DFT results

Crystal & Case & Method & Remark & C 1s binding energy (referenced to the vacuum level of the adsorbate-free surface, calibrated to one measured line) [eV] \\
\hline
bare alpha-quartz SiO₂ (0001) with a siloxane (Si–O–Si) bridged termination & C atom (in C9H24HfN3; bonded to 3 H and N; one of 3 alike) of the adsorbed product of the step Hf(NEtMe)4 → Hf(NEtMe)3* + NEtMe*, coverage = 0.70/nm2 & PBEsol ΔSCF on r²SCAN+rVV10 geometries & its lab check passed, but had no case like this; the product may have lower forms & 291.04 \\